Computed values

| Crystal | Case | Functional | Remark | Mixing enthalpy ΔH_mix with respect to Hf₂SSe₂Te and Zr₂SSe₂Te in the same 2D structure [meV/atom] |
|---|---|---|---|---|
| Hf₃ZrS₂Se₄Te₂ | 2D slab | HSEsol | doubtful: it includes the strain energy of another functional's geometry | -0.036 |